Formula & System & Functional & Result \\
\hline
gaseous GeH3(OtBu) & - & PBE0-D3(BJ) & shortest Ge-H distance (centre to ligand) 1.523 Å; longest Ge-H distance (centre to ligand) 1.533 Å; Ge-O distance (centre to ligand) 1.775 Å; intrinsic atomic orbital charge on the central Ge 0.73 e; Bader charge on the central Ge 1.68 e \\
gaseous GeH2(thf)⁻ & doublet, in loosely held pieces, anion of: dihydrido(tetrahydrofuran)germanium & ωB97X-D3(BJ) & shortest Ge-H distance 1.620 Å; Ge-O distance 5.173 Å \\
gaseous GeH2(OH2) & name: aquadihydridogermanium & ωB97X-D3(BJ) & shortest Ge-H distance (center to ligand) 1.589 Å; longest Ge-H distance (center to ligand) 1.599 Å; Ge-O distance 2.252 Å; H-Ge-H angle 92 degrees; smallest H-Ge-O angle 85 degrees; largest H-Ge-O angle 86 degrees \\
gaseous GeH3(NEt2) & name: (diethylamino)germane & ωB97X-D3(BJ) & shortest Ge-H distance (center to ligand) 1.537 Å; longest Ge-H distance (center to ligand) 1.548 Å; Ge-N distance 1.841 Å; smallest H-Ge-H angle 108 degrees; largest H-Ge-H angle 110 degrees; smallest H-Ge-N angle 106 degrees \\
gaseous GeH3Cl⁻ & doublet, anion of: chlorogermane & ωB97X-D3(BJ) & shortest Ge-H distance (center to ligand) 1.558 Å; longest Ge-H distance (center to ligand) 1.615 Å; Ge-Cl distance 2.647 Å; smallest Cl-Ge-H angle 94 degrees; largest Cl-Ge-H angle 155 degrees; smallest H-Ge-H angle 101 degrees \\
gaseous GeH3(OMe) & - & PBE0-D3(BJ) & shortest Ge-H distance (centre to ligand) 1.521 Å; longest Ge-H distance (centre to ligand) 1.533 Å; Ge-O distance (centre to ligand) 1.776 Å; intrinsic atomic orbital charge on the central Ge 0.75 e; Bader charge on the central Ge 1.68 e \\
gaseous GeH3(NiPr2) & - & PBE0-D3(BJ) & shortest Ge-H distance (centre to ligand) 1.527 Å; longest Ge-H distance (centre to ligand) 1.541 Å; Ge-N distance (centre to ligand) 1.830 Å; intrinsic atomic orbital charge on the central Ge 0.60 e; Bader charge on the central Ge 1.60 e \\
gaseous GeH2F2⁺ & doublet, cation of: difluorogermane & ωB97X-D3(BJ) & shortest Ge-H distance (center to ligand) 1.516 Å; longest Ge-H distance (center to ligand) 2.012 Å; Ge-F distance (center to ligand) 1.672 Å; F-Ge-F angle 112 degrees; smallest F-Ge-H angle 93 degrees; largest F-Ge-H angle 123 degrees \\